DFT results

According to r2SCAN, CrHfWN3 [P3m1] has a volume of 10.1 Å³/atom.
According to PBEsol, MgCu2Zn4 [I4/mmm] has a density of states within about 0.2 eV of the Fermi level of 0.306 states/eV per atom.